Computed values

r²SCAN gives MgHfF6 (space group Fm-3m, #225) an E_above_hull of 0.0 meV per atom, a cohesive energy of 5.66 eV atom⁻¹, a crystal density of 4.18 g/cc and a formation energy E_f calculated with spin–orbit coupling (SOC) of -3.993 eV atom⁻¹.
HSE predicts that a (010)-oriented surface of Mg3ZnO4 (space group Cmmm, #65) (Mg2O2 termination above MgZnO2, from the bulk band edges) has an electron affinity (EA) of 0.66 eV.
DD-RSH-CAM predicts that S on Cl's site in Mg2BrCl3 (space group R-3m) (remark: further charges may be stable) has an E(3+/+) - E_VBM of 1.86 eV, an E_CBM - E(3+/+) of 6.56 eV, an E(+/0) - E_VBM of 2.36 eV, an E_CBM - E(+/0) of 6.06 eV, an E(0/-) - E_VBM of 3.71 eV and an E_CBM - E(0/-) of 4.70 eV.
r2SCAN with HSE06 band edges predicts that wurtsalt ZnZrN2 has a p-type doping limit above the VBM of 1.18 eV and an n-type doping limit (E_CBM − E_F) of 0.92 eV.
r²SCAN gives a (110)-oriented surface of beta-Ga2Se3 (space group Cc, #9) (Se termination above Ga and, on the other side, Se termination above Se and Ga) a mean surface excess energy per unit area of 0.65 J m⁻² and a directionally averaged mean tensile surface stress f of -0.1 N/m.
r²SCAN gives V(Rb) (q = 0) in Rb2Se2O7 (space group C2/c, #15) (Rb-rich growth conditions) a formation enthalpy of 6.47 eV.
r²SCAN predicts that a (100)-oriented surface of Sr3AlO4F (space group I4/mcm, #140) (Sr termination above 2 O) has a surface energy γ of 1.10 J m⁻².
r²SCAN predicts that a (001)-oriented surface of Mg5Rh (space group C2/m, #12) (Mg termination above Mg and Mg and, on the other side, Mg termination above Mg and Rh) has a mean surface excess energy per unit area of 0.79 J m⁻² and a directionally averaged mean tensile surface stress f of 1.1 N/m.
r2SCAN with HSE06 band edges gives CuNb13O33 (space group C2/m, #12) (remark: By its imaginary polar vibration the perfect crystal would distort at 0 K, and these numbers are for the undistorted form) a p-type doping limit above the VBM of 1.21 eV.
r2SCAN with HSE06 band edges gives La(Ba) in Ba2GaNbO6 (space group Fm-3m, #225) (remark: further charges may be stable) an E_ZPL (hole capture, initial charge 0) of 4.09 eV, a reorganization energy for hole capture by the q = 0 defect of 0.85 eV, a mean phonon energy of the q → q + 1 hole-capture transition with q = 0 of 77 meV, a S (Huang–Rhys, lower bound) for h⁺ capture at q = 0 of 11.0, a classical activation barrier to radiationless hole capture at a centre of charge 0 of 3.10 eV and a vertical emission energy for radiative hole capture by the 0 state of 3.24 eV.
r2SCAN with HSE06 band edges gives Cl on O's site in M'-YTaO4 (space group P2/c) (site 4g at 0.25 0.08 0.6) an E_ZPL (hole capture, initial charge 0) of 4.77 eV, a reorganization energy for hole capture by the q = 0 defect of 0.82 eV, a mean phonon energy of the q → q + 1 hole-capture transition with q = 0 of 73 meV, a S (Huang–Rhys, lower bound) for h⁺ capture at q = 0 of 11.2, a classical activation barrier to radiationless hole capture at a centre of charge 0 of 4.73 eV and a vertical emission energy for radiative hole capture by the 0 state of 3.95 eV.
r2SCAN+rVV10 gives a disordered solid solution of Pb0.733Cr0.267Te (space group Fm-3m, #225) a mean abs. μ_spin in Cr spheres of 3.82 Bohr magnetons and a mean abs. μ_spin in Te spheres of 0.06 Bohr magnetons.
r2SCAN with HSE06 band edges predicts that Ge on As's site in Cu6As4S9 (space group P1) (site 1a at 0.26 0.75 1.0, in the growth that favours it most) has a defect formation energy E^f for a mid-gap Fermi level of 0.22 eV.
r²SCAN gives a (101)-oriented surface of EuAu2Si2 (space group I4/mmm, #139) (half a plane of Eu termination above Au) an outward displacement of the outermost Eu atoms relative to the slab centre of -0.14 Å.
r2SCAN with HSE06 band edges gives Mo(i) in La6MoO12 (space group R-3, #148) (remark: further charges may be stable) an E(6+/5+) - E_VBM of 1.80 eV, an E_CBM - E(6+/5+) of 1.92 eV, an E(5+/4+) - E_VBM of 2.03 eV, an E_CBM - E(5+/4+) of 1.70 eV, an E(4+/3+) - E_VBM of 2.53 eV and an E_CBM - E(4+/3+) of 1.19 eV.
HSE predicts that the (11-1) surface of SrCa3IrO6 (space group C2) (ending in Ca2O over O, from the bulk band edges) has an ionization potential (IP) of 3.99 eV.
HSE gives a (01-12)-oriented surface of K2PbCr2O8 (space group R-3m, #166) (O termination above K, from the bulk band edges) an ionization potential (IP) of 7.12 eV.
r²SCAN gives V(H) (q = 0) in epsilon-Zn(OH)2 (Wyckoff position 4a at (0.03, 0.14, 0.84), H-rich limit) a formation enthalpy of 2.95 eV.
r²SCAN predicts that a (001)-oriented surface of ScTaGe (space group P4/nmm, #129) (Sc termination above Ge) has a surface energy γ of 1.12 J m⁻².
r²SCAN predicts that a (101)-oriented surface of Hf4CuP (space group P4/mcc, #124) (2 Hf termination above CuP) has a workfunction of 3.61 eV.
r²SCAN gives a (001)-oriented surface of Sc5ZrIn6 (space group Immm, #71) (Sc2In2 termination above ScZrIn2) a local magnetic moment of the topmost Sc atoms of 0.16 Bohr magnetons and a local magnetic moment of the topmost Zr atoms of 0.63 Bohr magnetons.
r2SCAN+rVV10 predicts that a (111)-oriented surface of cubic GeTe (half a plane of Ge termination above Te) has an outward displacement of the outermost Ge atoms relative to the slab centre of -0.32 Å.
r²SCAN gives a (0001)-oriented surface of HfZrAu2Ga2 (space group P-6m2, #187) (half a plane of Zr termination above Ga) a surface energy γ of 1.83 J m⁻².
r2SCAN with HSE06 band edges predicts that V(Cd) in Cd2SnGeP4 (space group I-4, #82) (2c site (0, 0.5, 0.25), most favorable growth conditions for this defect) (remark: further charges may be stable) has a defect formation energy E^f for a mid-gap Fermi level of 1.97 eV.
r²SCAN gives a (001)-oriented surface of KAgF4 (space group I4/mcm, #140) (half a plane of Ag termination above 2 F) a surface energy γ of 0.41 J m⁻².
r²SCAN gives Cl on O's site next to Zn on Ga's site in beta-Ga2O3 (space group C2/m) a pair binding energy (Cl(O) (q = +1) + Zn(Ga) (q = 0) ⇌ (Cl(O)-Zn(Ga)) (q = +1), isolated defects minus complex) of 0.58 eV and a pair binding energy (Cl(O) (q = +1) + Zn(Ga) (q = -1) ⇌ (Cl(O)-Zn(Ga)) (q = 0), isolated defects minus complex) of 1.02 eV.
r2SCAN+rVV10 with HSE06 band edges gives Li on Hg's site in Ag2HgSnTe2S2 (space group C2) (in the growth that favours it most) a charge-state 0 formation energy (E_F at the VB maximum) of 0.69 eV and a charge-state -1 formation energy (E_F at the VB maximum) of 0.81 eV.
r2SCAN with HSE06 band edges gives Cr on Ge's site in α-quartz GeO2 (space group P3121) an E(2+/+) - E_VBM of 1.38 eV, an E_CBM - E(2+/+) of 4.09 eV, an E(+/0) - E_VBM of 2.57 eV, an E_CBM - E(+/0) of 2.90 eV, an E(0/-) - E_VBM of 4.94 eV and an E_CBM - E(0/-) of 0.53 eV.
r2SCAN+rVV10 with HSE06 band edges predicts that Sn(In) in Ag2In2TeSe3 (space group C2, #5) (at the allowed chemical potentials that minimize its formation energy) has a charge-state +1 formation energy (E_F at the VB maximum) of -0.12 eV, a charge-state 0 formation energy (E_F at the VB maximum) of 0.79 eV and a charge-state -1 formation energy (E_F at the VB maximum) of 1.91 eV.
r2SCAN with HSE06 band edges predicts that Zr(Y) in tetragonal Ba2YTaO6 (at the allowed chemical potentials that minimize its formation energy) (remark: further charges may be stable) has a charge-state +1 formation energy (E_F at the VB maximum) of -4.30 eV and a charge-state 0 formation energy (E_F at the VB maximum) of 0.76 eV.
DD-RSH-CAM gives V(O) in baddeleyite (ZrO2) (reduced coordinates (0.43, 0.17, 0.66), position 4e) (remark: further charges may be stable) an E(2+/+) - E_VBM of 4.34 eV, an E_CBM - E(2+/+) of 1.93 eV, an E(+/0) - E_VBM of 4.80 eV and an E_CBM - E(+/0) of 1.47 eV.
r2SCAN+rVV10 with HSE06 band edges gives N(S) in Pd3P2S8 (space group P-3m1, #164) (on the 6i (0.18, 0.82, 0.19) site) an emission bandwidth at 300 K for electron capture by a center of charge 0 of 0.33 eV.